crystal	case	theory	remark	thermodynamic charge transition level ε(+2/0) relative to the valence band maximum of monolayer WS2 [eV]
an O vacancy with added NH near the interface of amorphous HfO2 on monolayer WS2	1.1 Å into the amorphous HfO2 from interface 1	HISS	one site in one model; the passivant doesn't stay bonded at the defect; the same calculation in HSE06 missed its lab check	0.97